First-principles data

When orthorhombic Ca2AgNiN2 (Pmmm) is calculated with r2SCAN, the orbital-resolved DOS at EF for Ag 4d (eV⁻¹ per Ag atom) is 0.014, the orbital-resolved DOS at EF for Ca 3d (eV⁻¹ per Ca atom) is 0.071, the orbital-resolved DOS at EF for Ni 3d (eV⁻¹ per Ni atom) is 0.62 and the orbital-resolved DOS at EF for N 2p (eV⁻¹ per N atom) is 0.19.
We ran r2SCAN on Rh6Be5As (Cmmm) and found that its orbital-resolved DOS at EF for Rh 4d (eV⁻¹ per Rh atom) is 0.30, its orbital-resolved DOS at EF for As 4s (eV⁻¹ per As atom) is 0.021 and its orbital-resolved DOS at EF for As 4p (eV⁻¹ per As atom) is 0.10.
We ran r2SCAN on monoclinic Ni8Ir2Ga (C2/m) and found that its orbital-resolved DOS at EF for Ni 3d (eV⁻¹ per Ni atom) is 1.05, its orbital-resolved DOS at EF for Ir 5d (eV⁻¹ per Ir atom) is 1.02, its orbital-resolved DOS at EF for Ga 4s (eV⁻¹ per Ga atom) is 0.050 and its orbital-resolved DOS at EF for Ga 4p (eV⁻¹ per Ga atom) is 0.17.
We ran r²SCAN+rVV10 on rhombohedral TaTe2 (R-3m) and found that its orbital-resolved DOS at EF for Ta 5d (eV⁻¹ per Ta atom) is 1.35, its orbital-resolved DOS at EF for Te 5s (eV⁻¹ per Te atom) is 0.009 and its orbital-resolved DOS at EF for Te 5p (eV⁻¹ per Te atom) is 0.23.
When Sr2Pt2In (Immm) is calculated with r2SCAN, the orbital-resolved DOS at EF for Sr 4d (eV⁻¹ per Sr atom) is 0.35, the orbital-resolved DOS at EF for Pt 5d (eV⁻¹ per Pt atom) is 0.25, the orbital-resolved DOS at EF for In 5s (eV⁻¹ per In atom) is 0.050 and the orbital-resolved DOS at EF for In 5p (eV⁻¹ per In atom) is 0.91.
We ran r2SCAN on tetragonal Ta6WFe (I4/mmm) and found that its orbital-resolved DOS at EF for Ta 5d (eV⁻¹ per Ta atom) is 0.60, its orbital-resolved DOS at EF for W 5d (eV⁻¹ per W atom) is 0.50 and its orbital-resolved DOS at EF for Fe 3d (eV⁻¹ per Fe atom) is 0.60.
When monoclinic Ga2SnBi (P21/m) is calculated with r²SCAN+rVV10, the orbital-resolved DOS at EF for Ga 4s (eV⁻¹ per Ga atom) is 0.088, the orbital-resolved DOS at EF for Ga 4p (eV⁻¹ per Ga atom) is 0.26, the orbital-resolved DOS at EF for Sn 5s (eV⁻¹ per Sn atom) is 0.080, the orbital-resolved DOS at EF for Sn 5p (eV⁻¹ per Sn atom) is 0.39, the orbital-resolved DOS at EF for Bi 6s (eV⁻¹ per Bi atom) is 0.045 and the orbital-resolved DOS at EF for Bi 6p (eV⁻¹ per Bi atom) is 0.44.
We ran r2SCAN on Ca2InSi (P21/m) and found that its orbital-resolved DOS at EF for Ca 3d (eV⁻¹ per Ca atom) is 0.31, its orbital-resolved DOS at EF for In 5s (eV⁻¹ per In atom) is 0.016, its orbital-resolved DOS at EF for In 5p (eV⁻¹ per In atom) is 0.55 and its orbital-resolved DOS at EF for Si 3p (eV⁻¹ per Si atom) is 0.26.
We ran r2SCAN on Ni3Pt (Pmmm) and found that its orbital-resolved DOS at EF for Ni 3d (eV⁻¹ per Ni atom) is 1.33 and its orbital-resolved DOS at EF for Pt 5d (eV⁻¹ per Pt atom) is 0.51.
When tetragonal Y2HfRh5Ga2 (P4/mbm) is calculated with r2SCAN, the orbital-resolved DOS at EF for Y 4d (eV⁻¹ per Y atom) is 0.26, the orbital-resolved DOS at EF for Hf 5d (eV⁻¹ per Hf atom) is 0.34, the orbital-resolved DOS at EF for Rh 4d (eV⁻¹ per Rh atom) is 0.28, the orbital-resolved DOS at EF for Ga 4s (eV⁻¹ per Ga atom) is 0.047 and the orbital-resolved DOS at EF for Ga 4p (eV⁻¹ per Ga atom) is 0.20.
When Ba2AuAs3 (Fmmm) is calculated with r²SCAN+rVV10, the orbital-resolved DOS at EF for Ba 5d (eV⁻¹ per Ba atom) is 0.16, the orbital-resolved DOS at EF for Au 5d (eV⁻¹ per Au atom) is 0.060, the orbital-resolved DOS at EF for As 4s (eV⁻¹ per As atom) is 0.049 and the orbital-resolved DOS at EF for As 4p (eV⁻¹ per As atom) is 0.41.
We ran r2SCAN on orthorhombic La4IrSi3 (Pmm2) and found that its orbital-resolved DOS at EF for La 5d (eV⁻¹ per La atom) is 0.73, its orbital-resolved DOS at EF for La 4f (eV⁻¹ per La atom) is 0.094, its orbital-resolved DOS at EF for Ir 5d (eV⁻¹ per Ir atom) is 0.45 and its orbital-resolved DOS at EF for Si 3p (eV⁻¹ per Si atom) is 0.34.
We ran r2SCAN on ZnAl (R-3m) and found that its orbital-resolved DOS at EF for Zn 3d (eV⁻¹ per Zn atom) is 0.011 and its orbital-resolved DOS at EF for Al 3p (eV⁻¹ per Al atom) is 0.23.
When rhombohedral YHfZr2N4 (R3m) is calculated with r2SCAN, the orbital-resolved DOS at EF for Y 4d (eV⁻¹ per Y atom) is 0.29, the orbital-resolved DOS at EF for Hf 5d (eV⁻¹ per Hf atom) is 0.39, the orbital-resolved DOS at EF for Zr 4d (eV⁻¹ per Zr atom) is 0.58 and the orbital-resolved DOS at EF for N 2p (eV⁻¹ per N atom) is 0.092.
We ran r2SCAN on tetragonal V3Cu2 (I4/mmm) and found that its orbital-resolved DOS at EF for V 3d (eV⁻¹ per V atom) is 0.80 and its orbital-resolved DOS at EF for Cu 3d (eV⁻¹ per Cu atom) is 0.086.
When orthorhombic V3W3Al2 (Pmm2) is calculated with r2SCAN, the orbital-resolved DOS at EF for V 3d (eV⁻¹ per V atom) is 1.29, the orbital-resolved DOS at EF for W 5d (eV⁻¹ per W atom) is 0.58 and the orbital-resolved DOS at EF for Al 3p (eV⁻¹ per Al atom) is 0.22.